{"compound": "amorphous SiO2 with 4.1 OH per nm²", "system": "reaction AlMe3 → AlC2H6* + CH3* (AlMe3 = trimethylaluminium), 1.45 nm² cell, gas at 10 Pa", "method": "transition-state theory on optB88-vdW//r2SCAN+rVV10", "remark": "r2SCAN+rVV10 missed its lab check on sticking probabilities; one patch of a glass that a learned potential made; the slab has a lower form; with estimated vibrations", "log10 of the rate constant of the reaction from the adsorbed state in s⁻¹ (250 °C)": -12.5}